Simulation summary

* rearranged form of bare monoclinic HfO2(001), recoil ejection of Hf from the surface, kick 50° from the outward normal at a random open azimuth to the Hf atom, which has 5 Hf-O bonds to the surface and lies 0.92 Å below the highest atom, 1.06 nm² cell at 0 K, one trajectory after a recoil of 41.04 eV, the departing fragment being the kicked atoms with any ligands that hung on them, less any that have broken away: r2SCAN molecular dynamics (remark: may be off, as the trajectory didn't conserve energy well) local magnetic moment of the ejected fragment (atomic spheres) at 113.46 fs 0.00 μB, local magnetic moment of the ejected fragment (atomic spheres) at 140.83 fs 0.00 μB, local magnetic moment of the ejected fragment (atomic spheres) at 188.01 fs 0.00 μB, local magnetic moment of the ejected fragment (atomic spheres) at 240.77 fs 0.00 μB